At the SCAN+rVV10 level, ordered MgBiAs0.5P0.5 (C2) (remark: doubtful: the cell and its end members may not have kept one structure) shows an enthalpy of mixing ΔH_mix from the C2 end members Mg2AsP3 and Mg2Bi3As of 46.87 meV/atom.